First-principles data

| compound | method | remark | result |
|---|---|---|---|
| 1L-MoTe2 on a Rh(100) electrode | r²SCAN+rVV10 with HSE06 band edges | this method failed a lab check: a barrier's change between two contacts, against spectra | n-type SBH 0.804 eV; p-type SBH 0.572 eV |
| Fm-3m Pt(111)/R-3m As(0001) interface | r²SCAN+rVV10 | - | W_sep 2.06 J m⁻²; d_min (film–substrate) 2.37 Å; contact potential 1.43 eV |
| Pm-3m TmMg(100) on Pnma La2TiO5(010) | r²SCAN+rVV10 | this method failed a lab check: work of separation | W_sep 1.88 J m⁻² |
| Pnnm FeP2(010)/R-3m Sr3V2O8(0001) interface | r²SCAN+rVV10 | - | W_sep 0.427 J m⁻²; d_min (film–substrate) 3.24 Å; interfacial dipole energy 0.805 eV |
| P63/mmc WSe2(0001)/I4/mmm KAgO(101) interface | r²SCAN+rVV10 | - | W_sep 0.237 J m⁻²; d_min (film–substrate) 3.10 Å; interfacial dipole energy 1.08 eV |
| P63/mmc PtSb(10-11) on a Pa-3 MgSe2(100) substrate | r²SCAN+rVV10 with HSE06 band edges | this method failed a lab check: a barrier's change between two metals on one substrate | n-type SBH 1.63 eV; p-type SBH 1.04 eV |
| P-43m Cu3NbS4(100)/I-42m Cu2CdSnS4(001) interface | r²SCAN+rVV10 with HSE06 band edges | - | barrier height for holes going from Cu3NbS4 to Cu2CdSnS4 -0.618 eV; barrier height for electrons going from Cu2CdSnS4 to Cu3NbS4 0.890 eV |
| LaSi on GaSb(001) | r²SCAN | - | interface energy -0.424 J m⁻² |